Computed values

| Formula | Space group | Case | Functional | Remark | Result |
|---|---|---|---|---|---|
| α-cristobalite SiO2(101) surface with 4.9 single silanol groups per nm² | - | C atom (in C5H15N2O3Sn; bonded to 3 H and N; one of 4 alike) of the adsorbed product of the step O-SnMe(NMe2)2* + O3 → O-Sn(NMe2)2(OOOMe)* (earlier: SnMe(NMe2)3 binds at O-H and loses NMe2 as HNMe2), surface coverage 0.61 nm⁻² | HSE06 ΔSCF on r2SCAN+rVV10 geometries | not checked against measurements; the product may have lower forms | core-level C 1s binding-energy shift (relative to C bonded to 3 H and N in gaseous SnMe(NMe2)3) 0.57 eV |
| zinc-blende ZnS | F-43m | K substituting for Zn | DFT-r2SCAN | - | unpaired electron count at charge +1 0.0; unpaired electron count at charge 0 1; unpaired electron count at charge -1 0.0 |
| SiH2CH3 adsorbed on Si-terminated PtSi(011) (axes b < a < c) precovered with 4.4 PF3 per nm² | - | in-plane cell area 1.58 nm² | rev-vdW-DF2 | the layer rearranges into a lower form than its reference; the search may have missed a lower arrangement of the layer | sum of net atomic Bader charges over the adsorbate 0.24 e; ΔΦ_ads -0.50 eV; ω_max of the adsorbate (harmonic) 3058 cm-1 |
| unfunctionalized AlN(10-10) | - | ordered monolayer of the carboxylic acid C9H18O2 (R-COOH → RCOO* + H*, R = octyl, H* on a surface anion), surface density 2.59 molecules per nm², 2 in each cell | optB88-vdW on rev-vdW-DF2 geometries | not checked against measurements | ΔE_rxn per molecule (vs uncoated surface + gas, negative if favourable) -5.42 eV |
| Ga1 In1 O4 Zn1 | R3m, #160 | K_In, ordered model, q = -2, n_def = 1×10²⁰ cm⁻³, without phonon-carrier scattering | HSE06 (partly with r2SCAN force constants) + T-matrix and Boltzmann transport | the same calculation in r2SCAN missed its lab check on dopants that give free carriers; the defect's scattering is probably a little low; the real, disordered material conducts heat much less well | average defect scattering rate of 0.5 THz phonons from the force-constant difference alone 0.022 ns⁻¹; average defect scattering rate of 1 THz phonons from the force-constant difference alone 0.36 ns⁻¹; average defect scattering rate of 1.5 THz phonons from the force-constant difference alone 20 ns⁻¹; average defect scattering rate of 2 THz phonons from the force-constant difference alone 11 ns⁻¹; average defect scattering rate of 3 THz phonons from the force-constant difference alone 56 ns⁻¹; average defect scattering rate of 4 THz phonons from the force-constant difference alone 78 ns⁻¹ |
| Si(100)-(2×1), with one F on each dimer atom | - | one impact of a neutral 5 eV Cl atom, incident along the normal, aimed at a point 0.1 Å from the highest Si atom, on a line that passes 0.59 Å from F 1.5 Å above the top and 0.10 Å from Si at the top, slab at 0 K, at the moment of the greatest force on the projectile | r2SCAN+rVV10 on r2SCAN geometries | not checked against measurements; one trajectory, not a mean | E_pot relative to the resting slab plus the isolated projectile 1.69 eV |
| bixbyite In2O3 | - | Tc_In, charge +3, spin 1/2, on the In site with 6 O at a mean 2.19 Å, about C2 symmetry, nucleus: O with 1 Tc at 1.78 Å and 1 In at 2.40 Å, 1.78 Å from the atom with the most spin, mean of 2 alike | DFT-HSE06 | - | isotropic ¹⁷O hyperfine constant A_iso 0.92 MHz; ¹⁷O dipolar hyperfine coupling T (A∥ = a_iso + 2T) -5.44 MHz; spin-up minus spin-down electron count in the atom's Voronoi cell -0.009 electrons; local p-channel spin population (PAW-sphere projection) -0.018 electrons |
| bare Pd(111) | - | reaction WCl5 → WCl4* + Cl* (dissociative adsorption), 1.05 nm² cell | r2SCAN+rVV10 | not checked against measurements; r2SCAN+rVV10's magnetism here may be an artefact | reaction energy at the most stable site found, from separated reactants to product -3.90 eV |
| m-HfO2(001) on a-SiO2 | - | O vacancy (charge 0; 2.5 Å into the monoclinic HfO2 from the interface; nearest its centre are Hf at 2.0 Å, Hf at 2.2 Å and Hf at 2.2 Å) in a stack | PBEsol on HSE06 geometries | atoms' shifts narrowly missed their lab check; one small model of the interface | change in initial-state Hf 4f binding energy caused by the defect at one atom 2.0 Å from its centre -0.10 eV; change in Hf 4f binding energy on introducing the defect (initial-state model, 2-atom average at 2.2 Å from the defect centre) -0.24 eV; change in initial-state Hf 4f binding energy caused by the defect at one atom 2.3 Å from its centre -0.11 eV; change in initial-state O 1s binding energy caused by the defect at one atom 2.4 Å from its centre 0.14 eV; change in initial-state O 1s binding energy caused by the defect at one atom 2.5 Å from its centre 0.07 eV; initial-state ΔBE(O 1s) due to the defect (single atom, lower ΔBE of 2 site types 2.6 Å from defect center) 0.07 eV |
| rocksalt PbSe | Fm-3m, #225 | Cu_Pb | DD-RSH-CAM + a hydrogenic model with r2SCAN's band mass | spin-orbit coupling matters here, and is left out; less sure for a partly filled d or f shell; this method missed its lab check | (0/1-) thermodynamic transition level above the valence band edge 0.00 eV; (0/1-) thermodynamic transition level below the conduction band edge 0.54 eV |
| bare rutile TiO2(110) | - | ordered monolayer of the alcohol C18H38O (R-OH → RO* + H*, R = octadecyl, H* on a surface anion), 5.23 molecules per nm², 2 per cell | rev-vdW-DF2 | not checked against measurements; sensitive to the slab's thickness; not every molecule is bonded to the surface; protons moved, so the layer isn't quite the equation's product | ΔE_rxn per molecule (vs uncoated surface + gas, negative if favourable) -2.30 eV; grafting energy per unit area from the vapour onto the ungrafted surface (negative = favourable) -12.0 eV/nm² |
| dissociation of adsorbed CH3OH into CH3O* and H* on Ru(0001) bearing 1.3 1,5-cyclooctadiene per nm² | - | 1.59 nm² cell, cod: 1,5-cyclooctadiene | rev-vdW-DF2 | this method missed its lab check on clean surfaces' barriers; the clean surface's cell may differ in width | TS energy shift, covered minus clean surface, gas-referenced -0.04 eV |
| cubic diamond (C) | - | Na_C, overall spin moment 0 μB when the defect charge is +1, 1 μB when it is 0, metastable arrangement when it is 0 | DFT-r2SCAN | the spin is unsure; may be a broken-symmetry spin state; such values missed their lab check | free-to-bound emission linewidth at 0 K (electron capture in charge state +1) 0.12 eV; emission bandwidth at 0 K for hole capture by a center of charge 0 0.17 eV |
| the aqueous cleavage of the Si-Cl bond of Si(OSiH3)3-Cl (a cluster model of SiO2 with leftover Cl) by F⁻ | - | 3 further explicit waters, etchant at 1 mol/L, associative path | r2SCAN-D4/SMD//B3LYP-D4 | this method missed its lab check; the change with temperature is unreliable | log10 of the per-bond transition state theory rate in s⁻¹ at 80 °C in 1 M etchant 5.7 |
| amorphous ternary oxide containing gallium and zinc in a mole ratio of 1 to 5 | - | nearest metal to an H on metal at an O vacancy holding one H (charge -1; with two electrons trapped on metals) | LAK ΔSCF on r2SCAN geometries | not checked against measurements; a learned potential made the glass; some sites may ionize in a larger cell; some sites aren't minima in HSE06; most sites are probably less stable than at charge +1 | Zn 2p binding energy shift scatter (1σ, 19 sites where the selected atom is Zn) 0.29 eV |
| a (101) superlattice of rutile TiO2 and SiO2 | - | 3 and 1 cation planes in turn, stress-free, space group P21/c, the ideal rutile cell's axes | PBEsol on r2SCAN+rVV10 geometries | this method missed its lab check | optical dielectric constant along the a axis 6.28; ε_∞ along b 6.42; high-frequency relative permittivity parallel to the c axis 7.32 |